the reaction CH2CO* → CH2C* + O* on Co(0001)
functional: harmonic transition-state theory on rev-vdW-DF2
remark: this method missed its lab check on barriers
log10 of the forward rate constant in s⁻¹ (200 °C): 4.2
log10 of the forward rate constant in s⁻¹ (300 °C): 5.8
log10 of the forward rate constant in s⁻¹ (400 °C): 6.9
log10 of the backward rate constant in s⁻¹ (300 °C, per site at unit coverages): -0.4
log10 of the reaction probability per collision from the gas (300 °C): -0.1

tetragonal KNbO3(001) thin film (space group P4mm) with aluminum (001) top and bottom electrodes shorted together, 16 cation planes thick, ending in NbO2 below and KO above, fcc Al strained to fit the film, abrupt single-domain model, polarized away from the top interface
functional: LDA on r2SCAN+rVV10 geometries
remark: not checked against measurements; an electrode reconstructed; sensitive to the k-mesh; carriers spilled into the film in r2SCAN+rVV10, so barriers and fields reflect a pinned band edge, not the interface
out-of-plane electric field in the film (negative if it opposes the polarization): -1.0 MV/cm

β-Si3N4, Ga_Si
functional: DD-RSH-CAM
remark: this method missed its lab check
transition level above valence band (0/-1): 1.38 eV
transition level below conduction band (0/-1): 5.50 eV

reaction MoO2I2(g) + 3/2 Si2H6(g) → Mo(s) + SiI2(g) + 2 SiO(g) + 9/2 H2(g)
functional: RPBE//rev-vdW-DF2
remark: this method missed its lab check, putting depositions too far uphill
electronic reaction energy: 3.33 eV
reaction free energy with each gas at 1 bar (200 °C): 0.13 eV
reaction free energy with each gas at 1 bar (300 °C): -0.48 eV
reaction free energy with each gas at 1 bar (400 °C): -1.09 eV

Sc(acac)2 adsorbed on Al/Sc-terminated Al3Sc(111), acac: acetylacetonate
functional: rev-vdW-DF2
shortest bond from adsorbate Sc to surface Al: 2.77 Å
shortest bond from adsorbate Sc to surface Sc: 3.67 Å
shortest bond from adsorbate C to surface Sc: 2.44 Å
shortest bond from adsorbate C to surface Al: 2.30 Å
shortest bond from adsorbate O to surface Al: 1.88 Å
shortest bond from adsorbate O to surface Sc: 2.36 Å

step in which adsorbed HfCl4 and adsorbed H react to give adsorbed HfCl3 and adsorbed HCl on Hf/N-terminated HfN(100)
functional: harmonic transition-state theory on optB88-vdW//rev-vdW-DF2
remark: the same calculation in rev-vdW-DF2 missed its lab check on barriers; the program warned about an electronic state; freeing the products takes more than this barrier; probably too high; only an estimate, as no saddle converged; a reactant or product has no intact minimum
log10 of the forward rate constant in s⁻¹ (200 °C, per site at unit coverages): -17.6
log10 of the forward rate constant in s⁻¹ (300 °C, per site at unit coverages): -11.9
log10 of the forward rate constant in s⁻¹ (400 °C, per site at unit coverages): -7.9

TiN/o-Hf0.5Zr0.5O2/TiN stack in short circuit ((001)-oriented Pca2_1 film, Ti-terminated (111) electrodes), 8 cation planes thick, ordered alloy, rock-salt TiN strained to fit the film, abrupt single-domain model, polarization counted from cubic fluorite, at the interface that the polarization points away from
functional: r2SCAN+rVV10
remark: not checked against measurements; the film became distorted at an interface
areal density of contacts from the film's Hf to the electrode's Ti: 12.6 per nm²
shortest length of contacts from the film's Hf to the electrode's Ti: 2.91 Å
mean length of contacts from the film's Hf to the electrode's Ti: 3.39 Å

hydroxylated monoclinic ZrO2 (-111) surface with a bridging OH density of 4.5 nm⁻², acetic acid adsorbed, simulation cell cross-section 1.33 nm²
functional: transition-state theory on rev-vdW-DF2//r2SCAN+rVV10
remark: not checked against measurements; includes a rearrangement of the surface
Arrhenius activation energy of molecular desorption (250 °C): 1.33 eV
log10 of the rate constant of molecular desorption in s⁻¹ (150 °C): 1.2
log10 of the rate constant of molecular desorption in s⁻¹ (250 °C): 4.2
log10 of the rate constant of molecular desorption in s⁻¹ (350 °C): 6.3
log10 of the rate constant of molecular desorption in s⁻¹ (450 °C): 7.7

an N dangling bond (backed by three Ga) near the interface of Al2O3 on GaN(0001), 1.2 Å into the GaN from interface 2, the N face, (000-1), of GaN against Al2O3, Fermi level at the VBM of GaN, against H2 molecules
functional: DFT-r2SCAN
remark: one site in one model; not checked against measurements
formation energy from the H-passivated site (charge 0): 2.42 eV
formation energy from the H-passivated site (charge -1): 3.17 eV

amorphous In-Ga-Zn oxide (In:Ga:Zn = 1:4:1), O atom (bonded to 4 Ga; 3.52 Å from the defect) at an O vacancy holding two H (charge 0; as two H on metals; the missing O was bonded to 3 Ga; nearest metals Ga at 1.8 Å, Ga at 2.0 Å, Ga at 2.4 Å, Ga at 2.8 Å and Zn at 3.2 Å)
functional: DFT-r2SCAN
remark: not checked against measurements; a learned potential made the glass; with the core hole its sign may differ
initial-state O 1s binding-energy shift (relative to its element's mean in the defect-free film): -0.40 eV
initial-state O 1s binding-energy shift (relative to the same atom without the defect): -0.05 eV

clean ruthenium (0001) surface, reaction [C8H10N]* + Ru(EtCp)2 → EtCp* + [C8H10N]Ru(EtCp)* (Ru(EtCp)2 = bis(ethylcyclopentadienyl)ruthenium) at a full inhibitor layer of N,N-dimethylaniline (bound by PhNMe2 → C8H10N* + ½ H2; 1.9 per nm²), surface cell area 1.57 nm², p = 10 Pa
functional: transition-state theory on rev-vdW-DF2//r2SCAN+rVV10
remark: not checked against measurements; a structure isn't fully relaxed; from a constrained structure, not a true saddle; with estimated vibrations
log10 of the rate constant of the reaction from the adsorbed state in s⁻¹ (250 °C): -48.4

thermal ALD of Rh on Rh(211) from [RhCl(CO)2]2, then HCOOH, doses: 10 Pa for 2 s then 100 Pa for 10 s, with 5 s purges
functional: a mean-field microkinetic model on optB88-vdW//rev-vdW-DF2 (worse than guessing on published processes)
remark: this model missed its lab check; every site acts as a step edge in the model; the model has no sink for the precursor's carbon, so any that stays limits growth; unlimited, CVD-like growth from an endless supply of gas
net Rh growth per cycle (300 °C): 170 atoms/nm²
net Rh growth per cycle (400 °C): 5800 atoms/nm²

in-layer Cr interstitial defect in free-standing ML 2H-WSe2
functional: rev-vdW-DF2
remark: the same atoms are lower as another defect; such values missed their lab check
transition level above valence band (+2/+1): -0.25 eV
transition level below conduction band (+2/+1): 1.85 eV
transition level relative to the vacuum level (+2/+1): -5.57 eV
transition level above valence band (+1/0): 0.66 eV
transition level below conduction band (+1/0): 0.94 eV
transition level relative to the vacuum level (+1/0): -4.66 eV

gas-phase ligand-exchange reaction GeCl4 + Al(C2H5)3 → GeCl3CH2CH3 + Al(C2H5)2Cl
functional: PBE0-D3(BJ)//ωB97X-D3(BJ)
remark: not checked against measurements
reaction enthalpy at 298 K: -137.2 kJ/mol

AlCl3 over fluorinated c-In2O3(111) (bixbyite, 3.4 F_br per nm²), 0.56 intact molecules per nm²
functional: r2SCAN+rVV10
remark: a bond of the surface opens
shortest bond from adsorbate Cl to surface In: 2.72 Å
shortest bond from adsorbate Al to surface F: 1.71 Å
largest change in Al-Cl bond length on adsorption: 0.114 Å

oxygen vacancy near the HfO2/Si(001) interface, 5.2 Å into the amorphous HfO2 from interface 2, the lower (001) face of Si against HfO2, at a site bonded to 3 Hf, Fermi level at the VBM of Si, against O2 molecules
functional: DFT-HSE06
remark: one site in one model; not checked against measurements
formation energy (charge +1): 5.53 eV
formation energy (charge 0): 6.67 eV